formula, symmetry, case, method, remark, ionization energy [eV]
Sn2S2SeTe, "Pm, No. 6", "freestanding sheet, layer number N = 1", HSE06+D3(BJ), doubtful, 6.07